Computed values

Crystal  Symmetry  System  Method  Remark  Result
Sn4SSe2Te  Pmmm, #47  shear strain of +2.25% between the [001] and [010] directions  DFT-r2SCAN  -  mean nearest-neighbour distance 2.960 Å; shortest S–neighbor distance in the first coordination shell 2.892 Å; d_max from S to its first coordination shell 3.048 Å
ScS  Fm-3m, #225  using the LaS cell parameters  DFT-PBE  -  mean nearest-neighbour distance 2.944 Å; average of the 6 shortest interatomic distances from the Sc site 2.944 Å
CoPdNi2Si8  Cm, #8  (001)-plane biaxial strain: +1.6%, cell clamped out of plane  DFT-r2SCAN  -  mean nearest-neighbour distance 2.341 Å; shortest Pd–neighbor distance in the first coordination shell 2.458 Å; d_max from Pd to its first coordination shell 2.519 Å
GeBiGaTe4  -  sheet, on the lattice of GeBiSbTe4  DFT-PBEsol  -  mean nearest-neighbour distance 2.887 Å; distance between the outermost atomic planes 10.35 Å; average of the 6 shortest interatomic distances from the Ga site 2.886 Å
TiMo2WTe8  Pmm2, #25  (010)-plane biaxial strain: +3%, cell clamped out of plane  rev-vdW-DF2  -  mean nearest-neighbour distance 2.762 Å; shortest W–neighbor distance in the first coordination shell 2.760 Å; d_max from W to its first coordination shell 2.760 Å
LaYTa2O8  C2, #5  (001)-plane biaxial strain: +1.5%, cell clamped out of plane  DFT-PBE  -  mean nearest-neighbour distance 1.986 Å; shortest O–neighbor distance in the first coordination shell 1.871 Å; d_max from O to its first coordination shell 1.946 Å
W2C  P-31m  +2.4% biaxial strain in the (10-10) plane, other dimensions held  DFT-r2SCAN  -  mean nearest-neighbour distance 2.132 Å; shortest C–neighbor distance in the first coordination shell 2.123 Å; d_max from C to its first coordination shell 2.168 Å
SnPbZr2O6  Pmm2  -  DFT (LDA)  doubtful  mean nearest-neighbour distance 2.106 Å
HfSnS2Se2  Pm, #6  ε = +2% along [001], all other strain components zero  PBE+D3(BJ)  -  mean nearest-neighbour distance 2.583 Å; shortest Hf–neighbor distance in the first coordination shell 2.491 Å; d_max from Hf to its first coordination shell 2.767 Å
HfSiO4  Ima2, #46  ε = +1% along [100], all other strain components zero  DFT-PBE  -  mean nearest-neighbour distance 1.733 Å; shortest Hf–neighbor distance in the first coordination shell 1.921 Å; d_max from Hf to its first coordination shell 1.959 Å
NiCuIn4  I422  on the lattice of AgCuIn4  DFT-PBEsol  -  mean nearest-neighbour distance 2.794 Å; average of the 10 shortest interatomic distances from the Ni site 2.818 Å
Ga2NAs  R3m, #160  shear strain of +2.25% between the [11-20] and [0001] directions  DFT-PBE  -  mean nearest-neighbour distance 2.112 Å; shortest As–neighbor distance in the first coordination shell 2.361 Å; d_max from As to its first coordination shell 2.485 Å